DFT results

Crystal & Symmetry & Method & Result \\
\hline
monoclinic ordered Y$_{3}$Zn$_{2}$Al$_{0.5}$Ga$_{0.5}$ & #12 & SevenNet-0 (machine-learned potential) & shear modulus (Hill average) 19.88 GPa; Young's modulus (Hill average) 53.92 GPa; highest zone-centre vibration of the computed cell 202.3 cm⁻¹; energy of mixing from Y3Zn2Ga and Y3Zn2Al in the P-3m1 structure -0.730 meV/atom; Poisson's ratio (Hill average) 0.356; longitudinal speed of sound in a polycrystal 4.081 km/s \\
Ta2V3Ni & R-3m & PET-OMat-S (machine-learned potential) & shear modulus (Hill average) 70.00 GPa; Young's modulus (Hill average) 186.6 GPa; elastic constant C11 263.9 GPa; elastic constant C12 131.8 GPa; elastic constant C13 147.2 GPa; elastic constant C33 304.2 GPa \\